{"formula": "SnPbSeTe", "sg": "I-4m2", "xc": "SevenNet-0 (machine-learned potential)", "remark": "doubtful: the cell and its end members may not have kept one structure", "alloy formation enthalpy from the I41/amd parent compounds Pb₂SeTe and Sn₂SeTe [meV/atom]": 6.352}
{"formula": "orthorhombic Pb₃Se₂SnTe₂", "sg": "Imm2, #44", "xc": "TPSSh", "remark": "doubtful: it includes the strain energy of another functional's geometry", "alloy formation enthalpy from the I41/amd parent compounds Pb₂SeTe and Sn₂SeTe [meV/atom]": 3.743}